Relaxed structures from a DFT study of these cases:
- an S vacancy with added F near the interface of amorphous SiO2 on monolayer MoS2
- an S vacancy near the interface of amorphous SiO2 on monolayer MoS2

They can include metastable forms and reference structures, such as a clean host or a free molecule. Learned potentials proposed many of the starting structures, and made any amorphous part.

A periodic cell (FH8Mo16O86S31Si41, charge -3), relaxed in r2SCAN+rVV10:
183
Lattice="12.6898 0 0 0 10.9897 0 0 0 22.2049" pbc="T T T"
S 1.861 2.872 1.339
S 3.411 0.072 1.416
S 5.058 2.911 1.398
S 6.587 0.127 1.492
S 9.754 0.142 1.54
S 8.188 2.903 1.496
S 6.569 5.645 1.497
S 4.978 8.347 1.507
S 8.171 8.38 1.532
S 11.341 8.396 1.544
S 0.203 0.258 1.6
S 11.374 2.879 1.567
S 0.267 5.632 1.587
S 3.276 5.588 1.571
S 9.776 5.647 1.567
S 1.807 8.389 1.583
Mo 3.443 1.96 2.829
Mo 6.579 1.984 3.022
Mo 4.978 4.693 3.022
Mo 4.982 10.209 3.028
Mo 9.712 1.966 3.082
Mo 0.4 2.185 3.112
Mo 1.709 4.466 3.118
Mo 8.144 4.724 3.07
Mo 11.338 4.733 3.115
Mo 0.222 7.51 3.125
Mo 3.395 7.473 3.096
Mo 6.571 7.46 3.07
Mo 9.755 7.484 3.11
Mo 8.152 10.213 3.076
Mo 11.306 10.209 3.113
Mo 1.838 10.257 3.064
S 4.894 2.864 4.533
S 6.544 0.158 4.596
S 9.715 0.151 4.643
S 0.261 0.257 4.618
S 3.392 0.264 4.55
S 8.123 2.897 4.627
S 11.308 2.896 4.645
S 3.337 5.539 4.597
S 6.532 5.616 4.609
S 1.831 8.433 4.646
S 4.986 8.393 4.613
S 8.138 8.385 4.641
S 9.724 5.633 4.651
S 0.203 5.666 4.713
S 11.332 8.399 4.689
F 1.379 3.131 4.792
H 11.81 0.853 6.485
H 4.845 9.037 6.625
H 11.712 6.399 6.779
O 11.427 1.159 7.326
H 10.372 8.154 7.528
O 11.27 6.534 7.641
O 4.726 9.303 7.559
O 11.133 3.871 7.699
O 9.856 8.967 7.658
O 0.86 2.742 7.924
Si 11.924 2.505 8.022
O 7.371 9.802 7.977
Si 5.839 10.018 8.445
Si 11.046 5.226 8.567
O 5.495 0.603 8.653
Si 8.612 9.009 8.65
O 3.332 2.14 8.867
O 8.139 7.533 9.143
Si 1.775 2.329 9.19
O 9.573 5.32 9.252
Si 4.784 1.764 9.482
O 5.757 3.045 9.492
O 6.835 5.33 9.5
O 11.633 2.246 9.64
O 12.207 5.153 9.716
O 1.171 0.911 9.781
Si 8.241 6.078 9.778
O 5.774 9.361 9.938
O 8.986 9.784 10.033
Si 5.761 4.434 10.294
O 4.262 5.027 10.291
Si 12.369 1.05 10.432
O 1.543 3.466 10.354
O 1.878 6.057 10.434
O 11.438 10.718 10.43
Si 0.791 4.869 10.648
O 4.001 7.554 10.698
Si 3.366 6.131 11.039
Si 9.913 10.653 10.976
O 9.314 1.184 11.091
O 4.608 1.433 11.069
Si 4.771 8.891 11.076
O 8.31 6.034 11.409
O 3.641 10.022 11.361
O 6.093 4.311 11.895
O 12.654 1.44 11.994
O 10.761 5.939 11.974
Si 3.945 0.426 12.128
O 9.345 3.614 12.165
O 0.395 4.972 12.246
Si 8.817 2.088 12.334
Si 9.348 5.241 12.339
O 7.191 2.071 12.4
O 5.668 8.681 12.423
O 0.954 10.033 12.511
O 9.905 10.033 12.492
O 2.58 1.088 12.68
O 3.316 5.909 12.662
O 0.037 7.58 12.729
Si 1.043 0.63 12.875
Si 12.093 6.098 12.866
Si 6.286 3.232 13.071
O 4.986 0.049 13.324
Si 0.895 8.73 13.456
O 7.51 10.291 13.55
Si 5.987 9.784 13.569
O 9.292 1.285 13.684
O 4.88 2.736 13.721
O 2.404 8.166 13.708
Si 9.074 10.651 13.748
O 9.086 5.548 13.896
Si 2.987 6.685 14.042
O 7.127 3.809 14.342
O 0.64 0.835 14.42
O 11.63 5.959 14.418
O 4.369 6.795 14.897
O 0.249 9.237 14.871
O 1.84 5.963 14.959
Si 10.126 6.004 15.042
O 5.719 9.093 14.995
O 9.604 10.042 15.131
Si 4.297 2.796 15.241
O 3.06 3.801 15.267
O 9.552 7.441 15.505
Si 0.483 10.691 15.566
O 3.797 1.349 15.748
Si 7.015 3.601 15.948
Si 5.026 7.917 15.858
Si 2.054 4.778 16.057
O 5.441 3.363 16.242
Si 9.449 8.877 16.242
O 10.157 4.95 16.262
O 7.844 2.288 16.435
O 1.86 10.65 16.403
O 11.981 0.186 16.496
O 0.748 3.903 16.506
O 3.856 8.597 16.741
O 7.613 4.86 16.778
O 6.155 7.341 16.883
Si 2.89 0.774 16.961
O 8.033 9.125 17.015
O 10.693 8.915 17.243
O 2.692 5.379 17.424
Si 9.095 4.882 17.489
O 9.831 1.052 17.618
O 2.086 1.969 17.679
Si 11.392 0.775 17.877
Si 8.612 2.069 17.866
Si 0.837 2.992 17.881
Si 6.898 8.369 17.93
O 3.837 10.986 18.002
O 12.187 2.153 18.202
Si 4.049 9.385 18.155
O 9.235 3.503 18.312
O 9.408 6.16 18.382
O 5.65 9.258 18.52
O 0.208 8.447 18.56
Si 11.386 9.024 18.706
H 7.082 0.791 18.975
O 7.611 1.588 19.025
Si 2.314 5.203 19.02
O 11.511 10.626 19.024
O 1.19 4.012 19.077
O 2.914 8.795 19.129
O 7.685 7.822 19.212
O 1.662 6.551 19.593
Si 9.123 7.164 19.637
Si 1.467 8.156 19.58
O 10.369 8.228 19.693
O 3.677 4.811 19.774
H 3.707 4.8 20.739
O 0.95 8.799 20.937
O 8.877 6.347 20.961
H 9.4 6.237 21.777
H 1.354 8.664 21.823

A periodic cell (FH8Mo16O86S31Si41, charge -2, net moment 1 μB), relaxed in r2SCAN+rVV10:
183
Lattice="12.6898 0 0 0 10.9897 0 0 0 22.2049" pbc="T T T"
S 4.029 0.051 1.42
S 2.439 2.801 1.415
S 5.649 2.797 1.41
S 0.819 5.592 1.392
S 4.053 5.576 1.366
S 5.636 8.313 1.435
S 0.85 0.116 1.507
S 7.217 0.071 1.466
S 10.385 0.075 1.492
S 8.821 2.812 1.479
S 12.014 2.787 1.508
S 7.23 5.562 1.452
S 10.396 5.557 1.484
S 2.44 8.318 1.468
S 8.805 8.33 1.475
S 11.945 8.319 1.474
Mo 2.433 4.668 2.848
Mo 4.038 1.909 2.914
Mo 7.206 1.903 3.012
Mo 10.394 1.9 3.049
Mo 5.611 4.639 2.961
Mo 8.802 4.647 3.028
Mo 11.995 4.652 3.018
Mo 0.851 7.383 3.001
Mo 4.041 7.378 2.969
Mo 7.212 7.396 3.006
Mo 10.38 7.397 3.032
Mo 2.447 10.146 3.018
Mo 5.616 10.139 2.993
Mo 8.786 10.145 3.038
Mo 11.962 10.128 3.043
Mo 0.944 1.926 3.093
S 4.017 0.122 4.535
S 5.55 2.831 4.541
S 0.932 5.5 4.541
S 3.984 5.484 4.495
S 7.178 5.553 4.547
S 2.46 8.287 4.545
S 5.603 8.294 4.542
S 0.873 0.048 4.593
S 7.177 0.075 4.572
S 10.379 0.06 4.585
S 8.782 2.819 4.588
S 12.001 2.835 4.601
S 10.4 5.559 4.577
S 8.777 8.302 4.582
S 11.977 8.284 4.596
F 2.186 2.431 4.681
H 10.965 0.973 6.495
H 4.941 9.005 6.571
H 11.016 6.378 6.732
O 11.029 1.212 7.43
O 4.63 9.394 7.403
O 10.897 3.912 7.718
O 10.966 6.56 7.687
H 10.224 8.221 7.712
O 9.681 9.027 7.759
O 0.59 2.708 7.924
O 7.208 9.856 8.043
Si 11.649 2.528 8.076
Si 5.652 10.055 8.441
Si 10.779 5.245 8.624
O 5.258 0.623 8.676
Si 8.422 9.042 8.745
O 3.089 2.152 8.877
Si 1.528 2.341 9.196
O 7.951 7.546 9.174
O 9.309 5.287 9.315
Si 4.544 1.792 9.501
O 5.509 3.082 9.49
O 6.58 5.379 9.537
O 11.412 2.287 9.698
O 11.962 5.209 9.738
O 0.937 0.932 9.813
Si 7.998 6.095 9.834
O 5.509 9.329 9.886
O 8.767 9.777 10.151
O 1.293 3.503 10.333
Si 5.511 4.46 10.318
O 4.011 5.048 10.317
Si 12.147 1.082 10.486
O 1.635 6.088 10.465
O 11.218 10.75 10.468
Si 0.549 4.901 10.668
O 3.754 7.576 10.734
O 4.389 1.468 11.089
Si 3.123 6.153 11.075
Si 4.543 8.91 11.078
Si 9.71 10.678 11.056
O 9.099 1.204 11.152
O 3.434 10.058 11.364
O 8.068 6.056 11.461
O 5.85 4.324 11.912
O 12.444 1.47 12.042
O 10.525 5.981 12.014
Si 3.737 0.452 12.15
O 9.126 3.643 12.207
O 0.151 4.987 12.263
O 6.972 2.099 12.437
Si 8.597 2.119 12.387
Si 9.12 5.269 12.386
O 5.478 8.719 12.399
O 0.736 10.058 12.547
O 9.743 10.078 12.577
O 2.372 1.109 12.704
O 3.082 5.929 12.696
O 12.512 7.599 12.774
Si 0.837 0.652 12.915
Si 11.866 6.121 12.9
Si 6.054 3.256 13.097
O 4.778 0.061 13.34
Si 0.678 8.755 13.495
O 7.314 10.324 13.539
Si 5.796 9.803 13.562
O 9.07 1.326 13.744
O 4.653 2.751 13.748
O 2.191 8.197 13.741
Si 8.866 10.691 13.805
O 8.864 5.568 13.946
Si 2.769 6.714 14.076
O 6.889 3.852 14.365
O 0.453 0.861 14.463
O 11.412 5.967 14.454
O 4.157 6.82 14.924
O 0.038 9.266 14.912
O 1.621 5.995 14.994
O 5.564 9.085 14.982
Si 9.912 6.021 15.084
O 9.352 10.077 15.202
Si 4.069 2.817 15.266
O 2.831 3.823 15.289
O 9.347 7.463 15.543
Si 0.274 10.719 15.607
O 3.57 1.37 15.773
Si 4.837 7.946 15.865
Si 6.782 3.636 15.97
Si 1.835 4.805 16.083
O 5.211 3.388 16.269
O 9.94 4.973 16.311
Si 9.252 8.89 16.292
O 11.766 0.23 16.524
O 7.615 2.321 16.454
O 0.529 3.939 16.548
O 1.637 10.672 16.468
O 3.679 8.671 16.729
O 7.387 4.891 16.805
O 5.942 7.368 16.919
Si 2.674 0.805 16.997
O 7.864 9.107 17.124
O 10.533 8.93 17.253
O 2.486 5.407 17.445
Si 8.864 4.904 17.523
O 9.616 1.1 17.639
O 1.875 2.002 17.716
Si 11.174 0.819 17.902
Si 8.379 2.094 17.883
Si 0.626 3.025 17.918
O 3.637 0.04 18.038
Si 6.682 8.374 17.987
O 11.977 2.189 18.248
Si 3.857 9.428 18.157
O 8.985 3.529 18.358
O 9.175 6.178 18.43
O 5.447 9.292 18.556
O 12.677 8.483 18.683
Si 11.164 9.065 18.738
H 6.745 0.868 18.875
O 7.379 1.571 19.029
Si 2.122 5.23 19.039
O 0.999 4.04 19.118
O 2.726 8.808 19.118
O 11.283 10.666 19.052
O 7.413 7.79 19.3
O 1.477 6.575 19.632
Si 1.297 8.181 19.618
Si 8.893 7.193 19.668
O 10.109 8.286 19.698
O 3.496 4.844 19.783
H 3.553 4.892 20.744
O 0.899 8.82 21.027
O 8.894 6.424 21.058
H 8.118 6.2 21.589
H 1.493 8.737 21.793

A periodic cell (FH8Mo16O86S31Si41, charge -2, net moment 1 μB), relaxed in r2SCAN+rVV10:
183
Lattice="12.6898 0 0 0 10.9897 0 0 0 22.2049" pbc="T T T"
S 2.246 2.686 1.546
S 8.552 2.688 1.54
S 11.691 2.702 1.469
S 0.643 5.442 1.541
S 0.627 10.864 1.482
S 10.146 10.908 1.544
S 5.39 2.663 1.579
S 3.783 5.389 1.581
S 6.967 5.428 1.557
S 10.145 5.431 1.56
S 11.737 8.143 1.563
S 2.227 8.162 1.592
S 5.388 8.186 1.574
S 8.561 8.172 1.575
S 6.97 10.92 1.571
S 3.82 10.956 1.575
Mo 0.594 1.742 2.926
Mo 7.001 1.762 3.121
Mo 10.154 1.776 3.069
Mo 2.129 4.482 3.116
Mo 5.421 4.492 3.127
Mo 8.559 4.517 3.11
Mo 11.741 4.511 3.084
Mo 0.63 7.236 3.132
Mo 3.81 7.251 3.117
Mo 6.977 7.252 3.123
Mo 10.152 7.254 3.125
Mo 2.213 10.025 3.103
Mo 5.382 10.023 3.137
Mo 8.561 10.007 3.116
Mo 11.747 9.99 3.084
Mo 3.821 1.785 3.151
S 0.654 0.029 4.613
S 11.834 2.667 4.591
F 2.702 2.868 4.591
S 3.77 5.395 4.641
S 10.172 10.933 4.628
S 5.432 2.671 4.682
S 8.603 2.683 4.664
S 0.598 5.386 4.719
S 6.986 5.424 4.685
S 10.159 5.41 4.656
S 2.223 8.183 4.665
S 5.387 8.169 4.67
S 8.561 8.172 4.674
S 11.746 8.179 4.678
S 6.986 10.927 4.683
S 3.766 10.951 4.694
H 10.99 1.054 6.493
H 4.87 8.936 6.693
H 11.582 6.586 6.871
O 11.062 1.267 7.432
O 4.622 9.345 7.536
H 10.244 8.243 7.619
O 10.997 3.985 7.687
O 11.082 6.655 7.697
O 9.704 9.052 7.669
O 0.657 2.743 7.885
O 7.232 9.873 7.99
Si 11.715 2.585 8.053
Si 5.7 10.085 8.46
O 5.311 0.663 8.617
Si 10.891 5.316 8.596
Si 8.469 9.085 8.681
O 3.157 2.2 8.817
Si 1.601 2.387 9.158
O 8.005 7.602 9.159
O 9.418 5.383 9.268
Si 4.608 1.835 9.448
O 5.582 3.117 9.442
O 6.691 5.398 9.491
O 11.492 2.352 9.676
O 12.065 5.246 9.718
O 1.01 0.982 9.784
Si 8.089 6.146 9.802
O 5.637 9.45 9.954
O 8.839 9.857 10.059
O 1.389 3.55 10.297
Si 5.603 4.497 10.266
O 4.11 5.103 10.26
O 1.736 6.138 10.434
O 11.289 10.807 10.432
Si 12.219 1.138 10.456
Si 0.652 4.948 10.645
O 3.872 7.628 10.678
O 4.44 1.508 11.033
Si 3.231 6.21 11.027
Si 9.77 10.735 10.993
O 9.168 1.262 11.102
Si 4.628 8.964 11.088
O 8.159 6.098 11.429
O 3.495 10.092 11.36
O 5.935 4.367 11.86
O 12.515 1.525 12.012
O 10.616 6.006 11.988
Si 3.802 0.504 12.113
O 9.201 3.687 12.18
O 0.255 5.037 12.241
Si 8.671 2.163 12.348
O 7.046 2.142 12.404
Si 9.204 5.311 12.362
O 5.521 8.752 12.435
O 0.801 10.109 12.508
O 9.773 10.112 12.506
O 3.198 5.99 12.649
O 2.441 1.161 12.675
O 12.586 7.644 12.736
Si 0.906 0.702 12.882
Si 11.954 6.16 12.876
Si 6.134 3.309 13.054
O 4.861 0.138 13.295
Si 0.754 8.801 13.451
Si 5.845 9.866 13.57
O 7.375 10.352 13.561
O 9.146 1.359 13.697
O 4.731 2.807 13.699
O 2.271 8.248 13.686
Si 8.936 10.725 13.76
O 8.952 5.614 13.922
Si 2.856 6.769 14.025
O 6.962 3.918 14.318
O 0.516 0.905 14.429
O 11.497 6.012 14.43
O 1.699 6.041 14.924
O 4.228 6.882 14.895
O 0.119 9.303 14.873
O 5.553 9.198 15.003
Si 9.997 6.069 15.065
O 9.479 10.117 15.138
Si 4.145 2.874 15.215
O 2.887 3.853 15.217
O 9.43 7.511 15.523
Si 0.363 10.755 15.567
O 3.672 1.423 15.738
Si 6.851 3.703 15.924
Si 4.88 8.005 15.859
Si 1.904 4.848 16.011
O 5.275 3.474 16.217
Si 9.336 8.952 16.247
O 10.021 5.033 16.302
O 7.664 2.371 16.394
O 1.746 10.706 16.394
O 11.873 0.256 16.508
O 0.594 3.992 16.483
O 7.467 4.944 16.77
O 3.712 8.666 16.762
Si 2.757 0.85 16.944
O 6.023 7.437 16.876
O 7.926 9.199 17.034
O 10.596 8.986 17.234
O 2.571 5.44 17.369
O 9.693 1.147 17.539
Si 8.936 4.938 17.507
O 1.93 2.04 17.646
Si 8.442 2.118 17.81
Si 11.244 0.876 17.853
Si 0.692 3.076 17.851
Si 6.765 8.461 17.925
O 3.707 0.091 17.999
O 12.036 2.254 18.19
Si 3.919 9.479 18.156
O 9.044 3.545 18.311
O 9.246 6.178 18.461
O 5.523 9.36 18.514
O 0.071 8.582 18.658
Si 11.238 9.14 18.714
H 6.771 0.903 18.75
O 7.456 1.545 18.946
O 1.075 4.089 19.049
Si 2.202 5.275 18.96
O 11.331 10.744 19.024
O 7.529 7.897 19.22
O 2.794 8.906 19.157
O 1.559 6.629 19.533
Si 8.975 7.258 19.639
Si 1.365 8.231 19.601
O 3.572 4.888 19.71
O 10.196 8.348 19.678
H 3.61 4.877 20.673
O 8.859 6.471 21.018
O 0.923 8.77 21.038
H 1.46 8.619 21.834
H 8.832 6.95 21.859

A periodic cell (FH8Mo16O86S31Si41, charge -2, net moment 1 μB), relaxed in r2SCAN+rVV10:
183
Lattice="12.6898 0 0 0 10.9897 0 0 0 22.2049" pbc="T T T"
S 2.239 2.694 1.536
S 5.384 2.679 1.549
S 8.559 2.691 1.535
S 11.713 2.708 1.488
S 6.985 5.427 1.54
S 0.619 5.463 1.507
S 5.398 8.165 1.549
S 0.625 10.878 1.486
S 3.828 10.893 1.508
S 10.15 10.925 1.545
S 3.797 5.399 1.55
S 10.151 5.436 1.56
S 2.223 8.155 1.572
S 8.564 8.177 1.565
S 11.725 8.168 1.554
S 6.975 10.921 1.552
Mo 0.613 1.726 2.97
Mo 3.805 1.677 3.064
Mo 6.985 1.767 3.094
Mo 10.155 1.782 3.075
Mo 5.428 4.521 3.11
Mo 8.561 4.519 3.106
Mo 11.755 4.536 3.09
Mo 2.125 4.558 3.075
Mo 0.614 7.241 3.113
Mo 3.81 7.243 3.098
Mo 6.984 7.243 3.11
Mo 10.151 7.263 3.118
Mo 2.232 10.011 3.087
Mo 5.376 10 3.104
Mo 8.562 10.014 3.107
Mo 11.746 10.005 3.089
F 2.501 2.853 4.428
S 5.362 2.657 4.623
S 11.818 2.679 4.598
S 3.776 5.393 4.623
S 2.222 8.174 4.647
S 10.164 10.94 4.63
S 0.669 10.98 4.624
S 8.579 2.681 4.653
S 0.609 5.418 4.705
S 6.991 5.426 4.681
S 10.157 5.421 4.655
S 5.386 8.162 4.65
S 8.558 8.18 4.665
S 11.741 8.188 4.67
S 3.774 10.922 4.678
S 6.97 10.93 4.655
H 10.977 1.048 6.495
H 4.86 8.947 6.677
H 11.575 6.581 6.867
O 11.062 1.263 7.432
O 4.623 9.331 7.535
H 10.245 8.242 7.617
O 10.998 3.981 7.684
O 11.083 6.652 7.697
O 9.705 9.05 7.666
O 0.657 2.738 7.883
O 7.232 9.87 7.985
Si 11.715 2.581 8.052
Si 5.699 10.078 8.453
O 5.309 0.657 8.609
Si 10.89 5.311 8.595
Si 8.469 9.082 8.677
O 3.156 2.195 8.814
Si 1.601 2.382 9.157
O 8.005 7.598 9.154
O 9.417 5.378 9.266
Si 4.608 1.829 9.443
O 5.582 3.112 9.437
O 6.69 5.393 9.488
O 11.492 2.349 9.675
O 12.064 5.24 9.717
O 1.009 0.978 9.782
Si 8.088 6.142 9.798
O 5.636 9.447 9.949
O 8.838 9.853 10.055
O 1.389 3.545 10.296
Si 5.603 4.491 10.262
O 4.109 5.097 10.256
O 1.736 6.133 10.431
O 11.288 10.804 10.429
Si 12.218 1.133 10.454
Si 0.652 4.944 10.643
O 3.873 7.623 10.672
O 4.441 1.501 11.027
Si 3.231 6.205 11.023
Si 9.769 10.731 10.989
O 9.167 1.258 11.098
Si 4.628 8.959 11.083
O 8.158 6.095 11.425
O 3.494 10.086 11.356
O 5.935 4.362 11.857
O 12.514 1.52 12.01
O 10.616 6.002 11.985
Si 3.802 0.498 12.108
O 9.2 3.683 12.176
O 0.255 5.033 12.239
Si 8.67 2.159 12.344
O 7.045 2.138 12.401
Si 9.203 5.307 12.358
O 5.521 8.747 12.43
O 0.8 10.105 12.505
O 9.772 10.108 12.502
O 3.198 5.987 12.645
O 2.441 1.157 12.669
O 12.585 7.64 12.734
Si 0.907 0.698 12.878
Si 11.953 6.157 12.874
Si 6.133 3.304 13.05
O 4.86 0.133 13.291
Si 0.754 8.797 13.448
Si 5.845 9.861 13.565
O 7.374 10.349 13.555
O 9.145 1.355 13.693
O 4.73 2.803 13.695
O 2.271 8.245 13.682
Si 8.936 10.721 13.756
O 8.951 5.611 13.918
Si 2.856 6.766 14.021
O 6.961 3.914 14.315
O 0.519 0.902 14.426
O 11.495 6.008 14.428
O 1.698 6.037 14.92
O 4.227 6.878 14.892
O 0.12 9.3 14.87
O 5.555 9.192 14.998
Si 9.995 6.064 15.061
O 9.478 10.112 15.134
Si 4.143 2.87 15.212
O 2.887 3.851 15.214
O 9.428 7.507 15.519
Si 0.363 10.751 15.565
O 3.669 1.42 15.733
Si 6.85 3.699 15.921
Si 4.881 8.001 15.855
Si 1.903 4.845 16.008
O 5.274 3.469 16.213
Si 9.335 8.948 16.243
O 10.019 5.028 16.298
O 7.663 2.367 16.392
O 1.744 10.703 16.394
O 11.872 0.254 16.503
O 0.594 3.988 16.479
O 7.466 4.94 16.767
O 3.713 8.665 16.757
Si 2.757 0.847 16.941
O 6.022 7.433 16.873
O 7.926 9.196 17.03
O 10.596 8.983 17.229
O 2.569 5.44 17.365
O 9.693 1.145 17.535
Si 8.935 4.934 17.504
O 1.931 2.038 17.644
Si 11.244 0.874 17.849
Si 8.441 2.114 17.808
Si 0.692 3.074 17.848
Si 6.765 8.457 17.922
O 3.708 0.089 17.996
O 12.036 2.251 18.187
Si 3.92 9.477 18.152
O 9.042 3.541 18.309
O 9.246 6.174 18.457
O 5.523 9.357 18.511
H 6.768 0.901 18.748
O 0.071 8.578 18.651
Si 11.237 9.136 18.708
O 7.457 1.539 18.943
O 1.076 4.087 19.046
Si 2.201 5.275 18.956
O 11.332 10.74 19.02
O 7.529 7.893 19.217
O 2.794 8.903 19.151
O 1.558 6.627 19.532
Si 8.975 7.254 19.635
Si 1.364 8.23 19.596
O 3.573 4.888 19.705
O 10.196 8.345 19.672
H 3.618 4.89 20.667
O 8.862 6.467 21.014
O 0.923 8.773 21.031
H 1.46 8.616 21.827
H 8.831 6.947 21.854

A periodic cell (FH8Mo16O86S31Si41, charge -1), relaxed in r2SCAN+rVV10:
183
Lattice="12.6898 0 0 0 10.9897 0 0 0 22.2049" pbc="T T T"
S 0.773 5.634 1.395
S 4.041 5.622 1.395
S 0.804 0.119 1.503
S 4 0.12 1.496
S 7.166 0.107 1.516
S 10.335 0.1 1.52
S 2.406 2.838 1.469
S 5.556 2.801 1.515
S 8.755 2.823 1.534
S 11.951 2.802 1.514
S 7.179 5.57 1.495
S 10.337 5.577 1.503
S 2.413 8.348 1.489
S 11.896 8.349 1.488
S 5.601 8.351 1.475
S 8.757 8.354 1.501
Mo 2.407 4.735 2.844
Mo 5.557 4.671 3.018
Mo 11.953 4.676 3.019
Mo 0.806 7.418 3.013
Mo 4.008 7.412 3.003
Mo 7.173 7.415 3.038
Mo 2.407 10.174 3.037
Mo 0.879 1.922 3.071
Mo 3.938 1.921 3.068
Mo 7.149 1.918 3.087
Mo 10.358 1.918 3.087
Mo 8.758 4.666 3.067
Mo 10.337 7.42 3.05
Mo 5.581 10.163 3.054
Mo 8.743 10.167 3.07
Mo 11.92 10.156 3.064
F 2.413 2.38 4.504
S 0.893 5.529 4.538
S 3.924 5.527 4.532
S 0.828 0.083 4.608
S 3.983 0.089 4.598
S 7.15 0.085 4.634
S 10.332 0.074 4.617
S 8.755 2.838 4.634
S 5.517 2.863 4.615
S 11.994 2.872 4.601
S 7.143 5.578 4.592
S 10.37 5.58 4.595
S 2.411 8.318 4.568
S 5.574 8.303 4.58
S 8.744 8.32 4.611
S 11.934 8.309 4.612
H 4.962 8.933 6.654
H 11.093 6.4 6.796
H 10.58 0.735 7.238
O 11.387 1.25 7.155
O 4.656 9.527 7.352
O 10.945 3.892 7.697
O 11.008 6.554 7.75
H 10.315 8.351 7.749
O 9.736 9.13 7.787
O 0.675 2.756 7.953
O 7.239 9.839 8.041
Si 11.745 2.532 8.051
Si 5.687 10.064 8.457
Si 10.812 5.206 8.644
O 5.326 0.626 8.747
Si 8.457 9.045 8.761
O 3.134 2.131 8.912
O 8.056 7.52 9.128
Si 1.578 2.329 9.237
O 9.33 5.226 9.305
Si 4.597 1.808 9.543
O 5.541 3.108 9.482
O 6.606 5.407 9.52
O 11.411 2.222 9.636
O 0.953 0.907 9.789
O 11.979 5.125 9.767
Si 8.044 6.078 9.819
O 5.533 9.256 9.852
O 8.76 9.768 10.18
Si 5.538 4.49 10.308
O 4.043 5.088 10.29
O 1.32 3.457 10.398
O 11.218 10.719 10.442
Si 12.16 1.044 10.461
O 1.639 6.05 10.465
Si 0.569 4.86 10.709
O 3.699 7.612 10.729
O 4.442 1.523 11.134
Si 3.129 6.162 11.065
Si 4.545 8.915 11.058
Si 9.723 10.666 11.074
O 9.126 1.197 11.153
O 3.484 10.114 11.306
O 8.109 6.054 11.444
O 5.87 4.346 11.9
O 12.448 1.447 12.012
O 10.557 5.976 12.018
Si 3.765 0.476 12.154
O 9.157 3.639 12.197
O 0.172 4.97 12.3
O 6.991 2.115 12.419
Si 8.616 2.12 12.384
Si 9.15 5.264 12.382
O 5.472 8.719 12.382
O 0.759 10.052 12.525
O 9.767 10.076 12.593
O 2.381 1.117 12.68
O 3.115 5.93 12.683
O 12.542 7.589 12.769
Si 0.851 0.647 12.894
Si 11.888 6.118 12.92
Si 6.066 3.267 13.078
O 4.779 0.05 13.354
Si 0.706 8.752 13.48
O 7.32 10.318 13.513
Si 5.803 9.793 13.554
O 9.073 1.324 13.743
O 4.665 2.752 13.723
O 2.224 8.205 13.718
Si 8.867 10.69 13.807
O 8.878 5.558 13.939
Si 2.785 6.716 14.057
O 0.464 0.859 14.44
O 6.889 3.863 14.353
O 11.415 5.984 14.47
O 1.609 5.999 14.942
O 4.154 6.814 14.934
O 0.064 9.263 14.895
O 5.587 9.063 14.97
Si 9.909 6.023 15.088
Si 4.066 2.823 15.234
O 2.832 3.833 15.244
O 9.34 10.078 15.207
O 9.32 7.46 15.538
Si 0.273 10.72 15.586
O 3.552 1.379 15.736
Si 4.839 7.946 15.863
Si 6.777 3.638 15.955
Si 1.817 4.805 16.026
O 5.203 3.384 16.253
O 9.931 4.984 16.323
Si 9.243 8.886 16.288
O 7.614 2.323 16.429
O 11.74 0.217 16.479
O 0.516 3.926 16.486
O 1.618 10.695 16.477
O 3.686 8.696 16.716
O 7.373 4.887 16.805
O 5.932 7.373 16.933
Si 2.671 0.825 16.973
O 7.863 9.114 17.13
O 10.533 8.908 17.239
O 2.453 5.412 17.392
Si 8.848 4.898 17.526
O 9.603 1.085 17.627
O 1.893 2.036 17.703
Si 11.166 0.807 17.863
Si 8.368 2.084 17.86
Si 0.611 3.029 17.864
O 3.647 0.074 18.013
Si 6.676 8.386 17.988
Si 3.862 9.461 18.14
O 11.974 2.177 18.198
O 8.966 3.516 18.354
O 9.148 6.155 18.463
O 5.449 9.319 18.552
O 12.681 8.469 18.675
Si 11.17 9.057 18.718
H 6.806 0.779 18.848
O 7.346 1.56 18.993
Si 2.106 5.221 18.987
O 11.293 10.661 19.02
O 0.962 4.053 19.067
O 2.724 8.863 19.108
O 7.407 7.806 19.304
O 1.549 6.59 19.595
Si 1.315 8.186 19.593
Si 8.888 7.21 19.668
O 10.116 8.287 19.69
H 3.754 3.936 19.825
O 3.43 4.839 19.826
O 0.905 8.786 21.022
O 8.877 6.511 21.104
H 8.076 6.164 21.512
H 1.52 8.709 21.768
